We ran LAK on r2SCAN geometries on an O atom (bonded to 2 Ga and 1 Zn; 3.39 Å from the defect) at an O vacancy (charge +2; the missing O was bonded to 1 In, 1 Ga and 2 Zn; nearest metals Zn at 2.4 Å, In at 2.5 Å, Zn at 2.7 Å, Zn at 2.9 Å and Ga at 3.0 Å) in amorphous 1:1:2 indium-gallium-zinc oxide (remark: such values missed their lab check; a learned potential made the glass; includes a lasting rearrangement of the glass) and found that its oxygen-17 quadrupolar coupling C_Q is 4.71 MHz.
We ran LDA on the rutile polymorph of TiO2 ((110) film strained 50% of the way to the lattice of RhO2, space group Cmm2, the ideal rutile cell's axes a ≤ b) (remark: the same calculation in r2SCAN+rVV10 missed its lab check; functionals disagree on how polar it is; the cell is polar, so this may be a frozen ferroelectric's response; its symmetry isn't settled; r2SCAN+rVV10 missed a lab check of how strain shifts anatase's soft mode; undoped rutile TiO2 comes out much too soft) and found that its a-axis soft-mode frequency is 88 cm⁻¹, its soft-mode wavenumber along b is 88 cm⁻¹, its frequency of the soft mode polarized along c is 21 cm⁻¹, its Δε_soft/ε_ion along a is 0.69, its fraction of the b-axis ionic permittivity due to the soft mode is 0.69 and its proportion of the ionic dielectric response along c arising from the soft phonon is 0.96.
When the gas-phase reaction Ru(chd)(CO)2 + B(OH)(OSiH3)2 → RuH(OB(OSiH3)2)(chd)(CO)2 (second reactant: a molecular model of boron's hydroxyl; surface modeled: silica; chd: 1,3-cyclohexadiene) is calculated with transition-state theory with Eckart tunneling on PW6B95-D3(BJ)//ωB97X-D3(BJ) (remark: not checked against measurements), the log₁₀ of the rate coefficient in cm³ molecule⁻¹ s⁻¹ at 100 °C in the high-pressure limit is -27.8, the log₁₀ of the rate coefficient in cm³ molecule⁻¹ s⁻¹ at 200 °C in the high-pressure limit is -25.5, the log₁₀ of the rate coefficient in cm³ molecule⁻¹ s⁻¹ at 300 °C in the high-pressure limit is -23.9 and the log₁₀ of the rate coefficient in cm³ molecule⁻¹ s⁻¹ at 400 °C in the high-pressure limit is -22.7.
We ran PBEsol on the band of the antisymmetric deformation of CH3 bonded to Si (6 modes per cell) at the reacting site after the step O-H* + SiMe3(NMe2) → O-SiMe3* + HNMe2 on hydroxylated MgO(111), with 13.1 bridging OH per nm² (simulation cell of 0.9 nm²) (remark: such values missed their lab check in r2SCAN+rVV10; the product may have lower forms) and found that its intensity-weighted mean harmonic frequency is 1410 cm⁻¹.
When polar orthorhombic (Pca21) HfO2 with uncompensated vacancies on 3.12% of the O sites ((001) film at 0% biaxial strain, Hf32O62 cell, uniform polarization reversal with oxygen crossing the cation planes, through Pbcm) is calculated with PBEsol (remark: not checked against measurements), the polarisation switching barrier is 148.5 meV per formula unit, the reaction energy of polarization switching, E_final − E_initial, without dopant rearrangement is 0.0 meV per formula unit and the spontaneous polarization Ps (half the switched charge along c) is 66.5 μC/cm².
When Pt at the Si position in β-silicon nitride (total magnetic moment 1 μB for q = -1 and 0 μB for q = -2) is calculated with DD-r2SCAN (remark: the spin is unsure; a lower electronic state was found; such values missed their lab check), the vertical emission energy for radiative electron capture at charge state -1 is 2.33 eV, the E_abs for electron photoemission to the conduction band from q = -2 (vertical) is 4.13 eV, the vertical optical emission energy, defect to valence band, charge -2 before capture is 2.82 eV and the E_abs for hole photoemission to the valence band from q = -1 (vertical) is 4.63 eV.
When the ligand transfer F* + Hacac → acac* + HF, which hands acac to a top La atom (originally bonded to 9 F) on LaF3(0001) surface (cell area 1.33 nm²) is calculated with RPBE//r2SCAN+rVV10 (remark: r2SCAN+rVV10 missed its lab check on barriers; a higher saddle may lie on the way; a lower path may exist; other bonds change too; the product has a lower form), the effective activation energy Ea,eff (largest uphill climb from any state to a later one, desorption included) is 1.32 eV.
We ran ωB97M-V without VV10//ωB97X-D3(BJ) on gaseous Co(OAc)2 (name: bis(acetato)cobalt) and found that its molecular dipole moment is 0.11 D.
We ran r²SCAN on an O atom (bonded to 1 Ga and 3 Zn; 3.48 Å from the defect) at interstitial H (charge +1; as a hydroxyl; nearest metals Ga at 2.6 Å, In at 2.8 Å, Ga at 2.9 Å, Zn at 3.0 Å and Zn at 3.4 Å) in InGaZnO4 in a low-density amorphous state at 4.75 g/cm³ (remark: not checked against measurements; a learned potential made the glass; without the cell's charged background, about 0.2 eV higher per unit of positive charge; with the core hole its sign may differ) and found that its initial-state O 1s core-level shift (CLS) from the mean O binding energy in the defect-free film is 0.83 eV and its initial-state oxygen 1s core-electron binding energy minus that of the same atom without the defect is 0.53 eV.
We ran transition-state theory on PBE0-D3(BJ) on the gas-phase reaction GaMe2(iBu) → GaHMe2 + Me2C=CH2 (remark: not checked against measurements) and found that its base-10 logarithm of the high-pressure limiting rate constant (in s⁻¹) at 200 °C is -1.6, its base-10 logarithm of the high-pressure limiting rate constant (in s⁻¹) at 300 °C is 0.9 and its base-10 logarithm of the high-pressure limiting rate constant (in s⁻¹) at 400 °C is 2.6.
When Mg-doped wurtzite ZnO with Mg on 50% of cation sites (unstressed, disorder represented by a single Zn24Mg24O48 quasirandom cell) is calculated with HSE06 (remark: not checked against measurements), the squared thickness-mode coupling factor k_t² is 13.7 %.
When a Zn atom (bonded to 4 O; 2.28 Å from the defect) at interstitial H (charge -1; as a hydroxyl; nearest metals Zn at 2.3 Å, Ga at 2.5 Å, Ga at 2.5 Å, Zn at 2.6 Å and Zn at 2.8 Å) in amorphous 2:1:2 indium-gallium-zinc oxide is calculated with LAK on r2SCAN geometries (remark: such values missed their lab check; a learned potential made the glass; metals trap two of the electrons, and in HSE06 such forms are almost never as stable as charge +1), the QCC C_Q for Zn-67 is 21.1 MHz.
We ran ωB97M-V//ωB97X-D3(BJ) on the gas-phase dissociation SnCl(NH2) → SnCl + NH2 (remark: not checked against measurements) and found that its bond dissociation energy at 0 K is 3.25 eV.
We ran a collision-limit estimate on ωB97M(2)//PBE0-D3(BJ) on the gas-phase reaction MoCl4(PMe3)2 → MoCl4(PMe3) + PMe3 (remark: not checked against measurements) and found that its upper-bound log10 k(p→∞) at 200 °C, with k in s⁻¹ is 3.4, its upper-bound log10 k(p→∞) at 300 °C, with k in s⁻¹ is 6.0 and its upper-bound log10 k(p→∞) at 400 °C, with k in s⁻¹ is 7.7.
We ran DLPNO-CCSD(T)/CBS//B3LYP-D4 plus ωB97M-V/SMD solvation on the cleavage of the B–O bond in the borosilicate glass model cluster B(OH)F-OSi(OH)3 by aqueous HF (3 additional explicit H₂O, etchant at 1 mol L⁻¹, associative reaction path) (remark: this method missed its lab check) and found that its ΔG‡(25 °C, largest rise from reactants or any earlier minimum, incl. off-path) is 45.8 kJ mol⁻¹ and its log10 of the per-bond transition state theory rate in s⁻¹ at 25 °C in 1 M etchant is 4.8.
When an Al-on-Cu antisite in Cu3Al (Pmmn, orthorhombic) (Cu(2b) site, setting with a < b) is calculated with LAK + defect scattering theory (remark: not checked against measurements), the orientationally averaged specific residual resistivity (dilute limit) is 2.46 μΩ cm per at.%.
When the surface reaction O2(ads) → 2 O(ads) on Rh(111) with 1.9 preadsorbed EtCp ligands per nm² (A = 1.57 nm²) is calculated with harmonic transition-state theory on RPBE//rev-vdW-DF2 (remark: any barrier to entering the layer is left out), the log10 of the reactive uptake coefficient at 300 °C, excluding site blocking by the layer is 0.0.
When gaseous SeO2 (name: selenium dioxide) is calculated with ωB97X-D3(BJ), the distance between the central Se atom and a coordinating O atom is 1.594 angstrom and the O-Se-O bond angle is 114 deg.
When Sb at the Y position in rhombohedral yttrium oxyfluoride (Δμi = 0 for all elements, relative to the elemental phases) is calculated with HSE06 (remark: a hybrid suits this metal reservoir poorly; not checked against measurements), the formation energy (EF = Eg/2) is 7.18 eV, the defect charge state q (EF at midgap) is 0.00 e, the E_form at the VBM (q = +2) is 2.24 eV and the E_form at the VBM (q = 0) is 7.18 eV.
When a freestanding ZrO2 membrane with (100) faces and 6 cation layers, derived from the centrosymmetric Pbcn polymorph (1 adsorbed H2O per face per 29 Å² surface unit cell, indices based on a 5.0 × 5.6 × 5.2 Å unit cell) is calculated with PBEsol on r2SCAN+rVV10 geometries (remark: the same calculation in r2SCAN+rVV10 missed its lab check; the Pbcn crystal isn't quite a minimum), the specific surface energy (mean of both faces, relative to the crystal and free H2O at 0 K) is 0.75 J m⁻² and the reaction energy per H2O taken up by the bare film (negative if exothermic) is -2.118 eV.
When the gas-phase dissociation Ta(NMe2)2 → Ta(NMe2) + NMe2 is calculated with PBE0-D3(BJ)//ωB97X-D3(BJ) (remark: not checked against measurements), the bond dissociation energy at 0 K is 3.83 eV.
When the Σ3 (110) twist grain boundary in rock-salt TiC is calculated with r2SCAN + Landauer transport (remark: this method missed its lab check on pure metals' clean boundaries), the specific resistance is 29.2 fΩ m², the electron reflection coefficient R (mean) is 90.3 % and the conductance per area from the Landauer formula is 0.03095 ×10¹⁵ S/m².
We ran r2SCAN+rVV10 on polar orthorhombic (Pca21) ZrO2 with Si on 6.25% of the cation sites ((111) thin film under +1% epitaxial strain, equal biaxial, one Zr30Si2O64 SQS supercell, single-domain, Cartesian 1 along the longest lattice vector of the polar cell, 3 along +P with fluorite as the zero of polarization) (remark: the polar phase is strongly distorted) and found that its piezoelectric tensor component e33 at fixed internal coordinates is 0.50 C/m², its internal-relaxation part of the piezoelectric stress coefficient e33 is -1.86 C/m² and its C33 at fixed internal atomic coordinates is 442 GPa.
We ran r2SCAN + SOC + Boltzmann transport with a constant relaxation time on LaPdAs (P63/mmc) (r2SCAN structure) (remark: the same calculation in r2SCAN missed its lab check on Hall coefficients for a constant mean free path; the mean Hall coefficient's sign depends on the scattering that is assumed; so anisotropic that a polycrystal's value can lie far from the mean) and found that its initial slope dρ_H/dB of the ordinary Hall resistivity for B ∥ a at 295 K (negative if electron-like) is 174 ×10⁻¹⁰ m³/C, its normal Hall coefficient at 295 K in a weak magnetic field parallel to c (negative for n-type conduction) is 164 ×10⁻¹⁰ m³/C and its direction-averaged ordinary low-field Hall coefficient RH at 295 K (negative for electrons) is 171 ×10⁻¹⁰ m³/C.
When Nb at the C position in 4H-silicon carbide (P63mc, hexagonal) (substitutional site 2a, coordination number 4 with Si ligands, mean bond length at the site 1.89 Å) is calculated with DD-RSH-CAM, the nearest-neighbour Nb–C distance, charge state +3 is 2.23 angstrom, the displacement of Nb from the lattice site in charge state +3 is 1.04 angstrom, the nearest-neighbour Nb–C distance, charge state +2 is 2.28 angstrom, the displacement of Nb from the lattice site in charge state +2 is 0.96 angstrom, the nearest-neighbour Nb–C distance, charge state +1 is 2.28 angstrom and the displacement of Nb from the lattice site in charge state +1 is 0.97 angstrom.
When the dissociative (e,2e) ionization of gas-phase GeH(OH)2 to OH⁺ and neutral GeH(OH) is calculated with CCSD(T)//ωB97X-D3(BJ) (remark: not checked against measurements), the thermochemical threshold at 0 K is 15.67 eV.
We ran r²SCAN on an O atom (bonded to 2 Ga and 1 Zn; to 3 Ga without the defect; 1.81 Å from the defect) at an O vacancy holding two H (charge +2; as one H on metal and a hydroxyl; the missing O was bonded to 2 Ga and 1 Zn; nearest metals Ga at 1.7 Å, Zn at 1.9 Å, Ga at 2.5 Å, Ga at 3.1 Å and In at 3.5 Å) in amorphous 1:3:2 indium-gallium-zinc oxide (remark: not checked against measurements; a learned potential made the glass; without the cell's charged background, about 0.2 eV higher per unit of positive charge; with the core hole its sign may differ) and found that its initial-state O 1s core-level shift (CLS) from the mean O binding energy in the defect-free film is 0.04 eV and its initial-state oxygen 1s core-electron binding energy minus that of the same atom without the defect is 0.06 eV.
When Ca5Hg3 (I4/mcm, tetragonal) (relaxed using the r2SCAN functional) is calculated with PBEsol + Boltzmann transport with a constant mean free path (remark: the same calculation in r2SCAN missed its lab check), the initial slope dρ_H/dB of the ordinary Hall resistivity for B ∥ a at 295 K (negative if electron-like) is -1.19 ×10⁻¹⁰ m³/C, the normal Hall coefficient at 295 K in a weak magnetic field parallel to c (negative for n-type conduction) is -1.68 ×10⁻¹⁰ m³/C and the direction-averaged ordinary low-field Hall coefficient RH at 295 K (negative for electrons) is -1.35 ×10⁻¹⁰ m³/C.
When Ru at the coincidence interface of Cu(111) with Ru(0001) (one solute atom per 0.72 nm², matched at 13:12 surface cells, rotated by 16.1°, Ru strained by -2.7% and -2.7%) is calculated with r²SCAN (remark: not checked against measurements; an idealized interface, with no sites tried inside the Ru; the conductor would break within itself first), the impurity segregation energy at the cleaved Ru surface with respect to a substitutional site in the Cu bulk (negative values favour segregation) is 0.55 eV.
We ran HSE06 (relaxed in HSE06) on one Cl atom replacing one O atom in amorphous In-Ga-Zn oxide (In:Ga:Zn atomic ratio 1:3:6) (for EF at the conduction band minimum and ½Cl2 and ½O2 reservoirs, at the oxygen site formerly bound to gallium at 1.82 and 1.83 Å and zinc at 1.98 Å) (remark: a learned potential made the glass; not checked against measurements; one site in one model; the ion has left its site, so it's more like an interstitial near a neutral vacancy) and found that its formation energy of the defect in the -1 charge state is 2.88 eV.
When the Si-C bond-breaking step in wet etching of low-k SiCOH (modeled by the SiF3-CH3 cluster) by HF in water (1 further explicit water, etchant at 1 mol/L, associative path) is calculated with PBE0-D3(BJ)/SMD//B3LYP-D4 (remark: this method missed its lab check; the change with temperature is unreliable), the log10 of the per-bond transition state theory rate in s⁻¹ at 80 °C in 1 M etchant is -9.6.
When hcp rhenium (relaxed using the r2SCAN functional) is calculated with PBEsol + Boltzmann transport with a constant relaxation time (remark: the same calculation in r2SCAN missed its lab check on Hall coefficients for a constant mean free path; the lattice has imaginary phonons at 295 K in one or more functionals), the initial slope dρ_H/dB of the ordinary Hall resistivity for B ∥ a at 295 K (negative if electron-like) is 1.06 ×10⁻¹⁰ m³/C, the normal Hall coefficient at 295 K in a weak magnetic field parallel to c (negative for n-type conduction) is 2.04 ×10⁻¹⁰ m³/C and the direction-averaged ordinary low-field Hall coefficient RH at 295 K (negative for electrons) is 1.38 ×10⁻¹⁰ m³/C.